{"formula": "clean monoclinic ZrO₂(1̄11) surface", "case": "Cl atom (bonded to 2 Zr of the surface) of reacted Si2Cl6 (split into Cl4Si2 (on O and Zr) and 2 × Cl (on Zr)), at a coverage of 0.75/nm²", "xc": "PBEsol ΔSCF on r2SCAN+rVV10 geometries", "remark": "its lab check passed, but had no case like this; other products may be lower", "core-level Cl 2p3/2 binding energy (from the vacuum level of the adsorbate-free surface, calibrated to one measured line) [eV]": 203.33}
{"formula": "bare Co(0001)", "case": "Cl atom (bonded to 3 Co of the surface; one of 3 alike) of reacted Si2Cl6 (split into Cl3Si2 (on Co) and 3 × Cl (on Co)), coverage 1.19 per nm²", "xc": "r2SCAN ΔSCF on r2SCAN+rVV10 geometries", "remark": "its lab check passed, but had no case like this; other products may be lower", "core-level Cl 2p3/2 binding energy (from the Fermi level, calibrated to one measured line) [eV]": 198.48}
{"formula": "clean hexagonal La₂O₃(0001)", "case": "Cl atom (bonded to 3 La of the surface) of the adsorbed product of the step HfCl4 → HfCl3* + Cl*, at a coverage of 0.83/nm²", "xc": "r2SCAN ΔSCF on r2SCAN+rVV10 geometries", "remark": "its lab check passed, but had no case like this; the product may have lower forms; a little less sure, as it converged slowly", "core-level Cl 2p3/2 binding energy (from the vacuum level of the adsorbate-free surface, calibrated to one measured line) [eV]": 202.44}
{"formula": "clean Cu(111)", "case": "Cl atom (bonded to 3 Cu of the surface; one of 2 alike) of reacted SOCl2 (split into OS (on Cu) and 2 × Cl (on Cu)), at a coverage of 1.14/nm²", "xc": "r2SCAN ΔSCF on r2SCAN+rVV10 geometries", "remark": "other products may be lower", "core-level Cl 2p3/2 binding energy (from the Fermi level, calibrated to one measured line) [eV]": 198.25}
{"formula": "H/Si(100)-(2×1) (1 ML, one H per dimer atom)", "case": "Cl atom (in Cl3Sn; bonded to Sn; one of 3 alike) of reacted SnCl4 (split into Cl3Sn (on Si) and Cl (on Si)), at a coverage of 0.85/nm²", "xc": "r2SCAN ΔSCF on r2SCAN+rVV10 geometries", "remark": "its lab check passed, but had no case like this; other products may be lower", "core-level Cl 2p3/2 binding energy (from the vacuum level of the adsorbate-free surface, calibrated to one measured line) [eV]": 203.35}
{"formula": "clean Mo(110)", "case": "Cl atom (in BCl2; bonded to B, and to 2 Mo of the surface) of the adsorbed product of the step BCl3 → BCl2* + Cl*, at a coverage of 0.89/nm²", "xc": "PBEsol ΔSCF on r2SCAN+rVV10 geometries", "remark": "its lab check passed, but had no case like this; the product may have lower forms", "core-level Cl 2p3/2 binding energy (from the Fermi level, calibrated to one measured line) [eV]": 199.94}
{"formula": "Si₀.₅Ge₀.₅(100) with all dimers as OH–Si–Ge–H, alternating in orientation along the row", "case": "Cl atom (in Cl2HMoO2; bonded to Mo; accepting an H bond from O; one of 2 alike) of reacted MoO2Cl2 (split into Cl2MoO (on Ge and H) and O (on Ge and Si)), at a coverage of 0.82/nm²", "xc": "HSE06 ΔSCF on r2SCAN+rVV10 geometries", "remark": "its lab check passed, but had no case like this; one random arrangement of the alloy; other products may be lower", "core-level Cl 2p3/2 binding energy (from the vacuum level of the adsorbate-free surface, calibrated to one measured line) [eV]": 202.43}
{"formula": "bare, unpassivated NiSi(010) (space group No. 62, Pnma setting, b shortest)", "case": "Cl atom (in Cl4Mo; bonded to Mo, and to Si of the surface; one of 2 alike) of reacted MoCl5 (split into Cl4Mo (on Ni and Si) and Cl (on Si)), at a coverage of 0.89/nm²", "xc": "r2SCAN ΔSCF on r2SCAN+rVV10 geometries", "remark": "its lab check passed, but had no case like this; the thin slab distorts; the surface is metastable, as it has a lower form; other products may be lower", "core-level Cl 2p3/2 binding energy (from the Fermi level, calibrated to one measured line) [eV]": 199.03}